Calculated properties

Nb diffusion along the Cu(111)/β-Si<sub>3</sub>N<sub>4</sub>(0001) coincidence interface (coincidence-site match of 9:1 surface cells, θ = 0°, Si<sub>3</sub>N<sub>4</sub> strain -0.3%, -0.3%) was studied in PBEsol (remark: the same calculation in r2SCAN missed its lab check; an idealized interface), where its segregation energy referenced to the solute's lowest-energy site in bulk Cu (negative values favor segregation) equals -0.68 eV. Within PBEsol, Sn diffusion along the coincidence interface of Cu(111) with Ti(0001) (matched at 4:3 surface cells, rotated by 30°, Ti strained by -0.6% and -0.6%) (remark: the same calculation in r2SCAN missed its lab check; an idealized interface) is found to have a segregation energy referenced to the solute's lowest-energy site in bulk Cu (negative values favor segregation) of -0.27 eV. Si solutes at the symmetric Σ11 (332)[1-10] tilt boundary in fcc Cu (solute coverage 0.83 atoms/nm²) was studied in r2SCAN (remark: this method missed its lab check), where its segregation energy at the most favorable segregation site, referenced to the lowest-energy bulk Cu site (negative means segregation is favorable) equals -0.21 eV. Within RPBE, H diffusion along the coincidence interface of Cu(111) with Ta-terminated trigonal Ta2N(0001) (coincidence-site match of 13:9 surface cells, θ = 13.9°, Ta<sub>2</sub>N strain -1.2%, -1.2%) (remark: the same calculation in r2SCAN missed its lab check; an idealized interface) is found to have a segregation energy referenced to the solute's lowest-energy site in bulk Cu (negative values favor segregation) of -0.55 eV.